Ge3Si7 (space group Cm), neutral missing silicon atom (site 7 of 7), 30-atom host supercell | PBEsol | mean outward displacement of first-shell atoms from the defect site -0.387 angstrom | maximum host-atom displacement Δr_max 0.519 angstrom
tantalum(IV) carbide (space group P6_3mc), neutral missing tantalum atom (site 2 of 2), 32-atom host supercell | PBEsol | mean outward displacement of first-shell atoms from the defect site 0.208 angstrom | maximum host-atom displacement Δr_max 0.676 angstrom
TiSnS4 (space group P2/m), neutral Sn vacancy, 24-atom cell | PBE+D3(BJ) (remark: doubtful: the cell, or its vacuum, may be too small for this result) | mean outward displacement of first-shell atoms from the defect site -0.151 angstrom | maximum host-atom displacement Δr_max 0.929 angstrom
Cd7HgSe6Te2 (space group Amm2), neutral Se vacancy (site 4 of 4), 32-atom cell | PBEsol | mean outward displacement of first-shell atoms from the defect site -0.282 angstrom | maximum host-atom displacement Δr_max 0.742 angstrom
W2S3Se (space group P-3m1), neutral missing selenium atom, 36-atom host supercell | r²SCAN+D3(BJ) | mean outward displacement of first-shell atoms from the defect site -0.068 angstrom | maximum host-atom displacement Δr_max 0.077 angstrom
NiSi3P4 (space group I-42m), neutral Ni-on-Si antisite (site 2 of 2), 32-atom cell | r2SCAN | mean outward displacement of first-shell atoms from the defect site -0.052 angstrom | maximum host-atom displacement Δr_max 0.065 angstrom
SnSi2Ge3 (space group I-4m2), neutral missing tin atom, 30-atom host supercell | PBEsol | mean outward displacement of first-shell atoms from the defect site -0.493 angstrom | maximum host-atom displacement Δr_max 0.587 angstrom
CuPt-ordered Ga2PAs, neutral missing gallium atom (next to 3 As and 1 P), 28-atom host supercell | PBE | mean outward displacement of first-shell atoms from the defect site -0.268 angstrom | maximum host-atom displacement Δr_max 0.330 angstrom